Calculated properties

PBE0 predicts that orthorhombic AsGaIn4Sb4 (Imm2) (at 3 GPa) has a theoretical energy band gap of 1.05 eV.

PET-MAD-S 1.6 (machine-learned potential) gives trigonal CMgO3 (P321) (-2% uniaxial strain along [0001]) a strain energy of 1.810 meV atom⁻¹ and a tension-positive uniaxial stress of -3.107 GPa.